Simulation summary

- Ta2Nb2C3 in R3m: DFT-LDA electronic DOS in a window of about ±0.4 eV centered on the Fermi energy 0.389 states/eV per atom
- IrRe<sub>3</sub> in I4/mmm, neutral V<sub>Ir</sub>, 32-site supercell: r2SCAN meta-GGA electronic DOS in a window of about ±0.4 eV centered on the Fermi energy 0.735 states/eV per atom